Calculations on AgS<sub>2</sub> in Pa-3 with DFT (r2SCAN) yield a lattice parameter a of 6.197 angstrom, a D<sub>calc</sub> of 4.801 g/cc, a mean nearest-neighbor separation of 2.221 angstrom and a shortest interatomic contact of 2.007 angstrom.
Calculations on Fe<sub>7</sub>Ir in I4/mmm with DFT (r2SCAN) yield a lattice parameter a of 4.118 angstrom and a c of 11.55 angstrom.
With DFT (r2SCAN), we obtain for Se substituting for As in In5GaAsSb5 in P3m1 (1 in 4) a lattice parameter a of 4.549 angstrom, a c of 22.31 angstrom, an average distance from the impurity site to the 4 nearest atoms of 2.837 angstrom and a change in average atomic volume of 0.779 %.
With DFT (r2SCAN), we obtain for phosphorus substituting for sulfur (site 1 of 2) in Pb<sub>7</sub>S<sub>3</sub>Se<sub>4</sub> in C2/m (1 in 9) a lattice parameter a of 7.440 angstrom, a lattice parameter b of 4.267 angstrom, a c of 24.88 angstrom, an average distance from the impurity site to the 6 nearest atoms of 2.916 angstrom and a change in average atomic volume of -0.565 %.
Calculations on Ir<sub>3</sub>Co in P-6m2 with DFT (PBEsol) yield a lattice parameter a of 2.690 angstrom, a c of 8.503 angstrom, a D<sub>calc</sub> of 19.80 g/cc, a mean nearest-neighbor separation of 2.588 angstrom and a shortest interatomic contact of 2.554 angstrom.
With DFT (r2SCAN), we obtain for K<sub>5</sub>PtAuO<sub>2</sub> in P4/mmm a lattice parameter a of 5.278 angstrom and a c of 9.121 angstrom.
With r2SCAN+D3(BJ), we obtain for vanadium substituting for platinum in sudovikovite (platinum diselenide) (1 in 9) a lattice parameter a of 3.722 angstrom, a c of 5.236 angstrom, an average distance from the impurity site to the 6 nearest atoms of 2.526 angstrom and a change in average atomic volume of -0.900 %.
With DFT (r2SCAN), we obtain for lanthanum substituting for barium (site 3 of 4) in Ba<sub>7</sub>In<sub>3</sub>O<sub>2</sub> in P2/m (1 in 14) a lattice parameter a of 5.367 angstrom, a lattice parameter b of 5.570 angstrom, a c of 13.51 angstrom, an average distance from the impurity site to the 2 nearest atoms of 2.407 angstrom and a change in average atomic volume of -1.570 %.
With DFT (r2SCAN), we obtain for Cd<sub>2</sub>ZnSeTe<sub>2</sub> in P3m1 a lattice parameter a of 4.425 angstrom and a c of 21.82 angstrom.
With DFT (r2SCAN), we obtain for magnesium substituting for bismuth in Li<sub>2</sub>YBiTe<sub>4</sub> in P2/m (1 in 4) a lattice parameter a of 7.484 angstrom, a lattice parameter b of 4.325 angstrom, a c of 7.594 angstrom, an average distance from the impurity site to the 6 nearest atoms of 3.024 angstrom and a change in average atomic volume of -1.941 %.
With DFT (r2SCAN), we obtain for Mg<sub>5</sub>Rh<sub>4</sub>Pd in P4/mmm a lattice parameter a of 3.099 angstrom, a c of 15.51 angstrom, a D<sub>calc</sub> of 7.132 g/cc, a mean nearest-neighbor separation of 2.674 angstrom and a shortest interatomic contact of 2.659 angstrom.
Calculations on NbW<sub>3</sub>Se<sub>7</sub>Te in P3m1 with r2SCAN+rVV10 yield a lattice parameter a of 3.369 angstrom and a c of 26.31 angstrom.
With DFT (r2SCAN), we obtain for Se substituting for O in Sr3GeO in Pnma (1 in 8) a lattice parameter a of 7.338 angstrom, a lattice parameter b of 10.26 angstrom, a c of 7.208 angstrom, an average distance from the impurity site to the 6 nearest atoms of 2.879 angstrom and a change in average atomic volume of 5.210 %.
Calculations on VPd<sub>2</sub>Au<sub>2</sub> in I4/mmm with DFT (r2SCAN) yield a lattice parameter a of 2.791 angstrom and a c of 19.99 angstrom.
Calculations on Sb substituting for Mg in akimotoite (MgSiO3) in R-3 (1 in 14) with hybrid DFT (HSE06) yield a lattice parameter a of 4.760 angstrom, a c of 13.74 angstrom, an average distance from the impurity site to the 6 nearest atoms of 2.437 angstrom and a change in average atomic volume of 2.860 %.
With r2SCAN+rVV10, we obtain for Ge<sub>6</sub>SnSe<sub>8</sub> in R-3 a lattice parameter a of 9.190 angstrom, a c of 15.93 angstrom, a D<sub>calc</sub> of 5.073 g/cc, a mean nearest-neighbor separation of 2.537 angstrom and an average spacing between adjacent layers of 5.309 angstrom.
Calculations on gold substituting for copper in copper niobate in P-1 (1 in 4) with DFT (r2SCAN) (remark: not the ground state) yield a lattice parameter a of 3.851 angstrom, a lattice parameter b of 5.189 angstrom, a c of 6.543 angstrom, an average distance from the impurity site to the 4 nearest atoms of 2.112 angstrom and a change in average atomic volume of 2.034 %.
Calculations on niobium substituting for tantalum in CsB<sub>2</sub>TaO<sub>6</sub> in Pmn2<sub>1</sub> (1 in 4) with DFT (r2SCAN) yield a lattice parameter a of 7.600 angstrom, a lattice parameter b of 3.928 angstrom, a c of 9.824 angstrom, an average distance from the impurity site to the 6 nearest atoms of 1.982 angstrom and a change in average atomic volume of 0.282 %.
With DFT (PBEsol), we obtain for In<sub>2</sub>Al<sub>4</sub>As<sub>3</sub>Sb<sub>3</sub> in P3m1 a lattice parameter a of 4.273 angstrom and a c of 21.01 angstrom.
With DFT (r2SCAN), we obtain for Zn substituting for Al (site 4 of 4) in TiNb2Al9 in Fmmm (1 in 27) a lattice parameter a of 5.407 angstrom, a lattice parameter b of 8.605 angstrom, a c of 16.22 angstrom, an average distance from the impurity site to the 12 nearest atoms of 2.808 angstrom and a change in average atomic volume of -0.123 %.
With DFT (r2SCAN), we obtain for tantalum substituting for titanium (next to 1 Al, 12 Fe and 3 Ti) in Ti<sub>3</sub>Fe<sub>8</sub>Al in P3m1 (1 in 9) (remark: doubtful) a lattice parameter a of 4.817 angstrom, a c of 7.817 angstrom, an average distance from the impurity site to the 16 nearest atoms of 2.851 angstrom and a change in average atomic volume of 0.030 %.
With DFT (r2SCAN), we obtain for bismuth substituting for selenium in Cd<sub>2</sub>HgSeTe<sub>2</sub> in Cm (1 in 6) a lattice parameter a of 15.23 angstrom, a lattice parameter b of 4.591 angstrom, a c of 6.372 angstrom, an average distance from the impurity site to the 4 nearest atoms of 2.837 angstrom and a change in average atomic volume of 1.297 %.
With DFT (r2SCAN), we obtain for SrReO<sub>3</sub> in C2/m a lattice parameter a of 12.71 angstrom, a lattice parameter b of 5.759 angstrom, a c of 4.300 angstrom, a D<sub>calc</sub> of 6.984 g/cc, a mean nearest-neighbor separation of 2.019 angstrom and an angle β between the conventional lattice vectors a and c of 103.4 deg.
With DFT (r2SCAN), we obtain for TiV5Sn2 in P-4m2 a lattice parameter a of 5.019 angstrom and a c of 4.907 angstrom.